1. KCuMnS2 (space group Cmmm, orthorhombic): PBE highest magnetic moment on any atom 3.30 Bohr magnetons, net magnetization 0.00 T, lowest energy among non-FM spin configurations, referenced to FM -549 meV per magnetic atom
2. Na2Gd2Ti3O10 (space group I4/mmm, tetragonal): r2SCAN highest magnetic moment on any atom 6.91 Bohr magnetons, net magnetization 0.00 T, lowest energy among non-FM spin configurations, referenced to FM -1 meV per magnetic atom
3. RbK2Fe2S4 (space group Cmcm): r2SCAN highest magnetic moment on any atom 3.40 Bohr magnetons, net magnetization 0.00 T, lowest energy among non-FM spin configurations, referenced to FM -153 meV per magnetic atom
4. MnPdAs (space group P-62m, hexagonal): r2SCAN+rVV10 highest magnetic moment on any atom 4.09 Bohr magnetons, net magnetization 0.99 T, modulus of the electron spin polarization P(E_F) 71 %, lowest energy among non-FM spin configurations, referenced to FM 13 meV per magnetic atom
5. Mn2CrTaO6 (space group R3, rhombohedral): r2SCAN+U highest magnetic moment on any atom 4.17 Bohr magnetons, net magnetization 0.00 T, lowest energy among non-FM spin configurations, referenced to FM -39 meV per magnetic atom
6. CuFe7O12 (space group C2, monoclinic): r2SCAN+U highest magnetic moment on any atom 3.90 Bohr magnetons, net magnetization 0.38 T, lowest energy among non-FM spin configurations, referenced to FM -187 meV per magnetic atom
7. Gd5O4(SeO3)2Br3 (space group C2/m): r2SCAN (remark: the magnetic order is undecided) highest magnetic moment on any atom 6.87 Bohr magnetons, net magnetization 0.00 T, lowest energy among non-FM spin configurations, referenced to FM -3 meV per magnetic atom
8. ScNpF8 (space group P422): r2SCAN (remark: the magnetic order is undecided) highest magnetic moment on any atom 1.80 Bohr magnetons, net magnetization 0.20 T, lowest energy among non-FM spin configurations, referenced to FM 0.0 meV per magnetic atom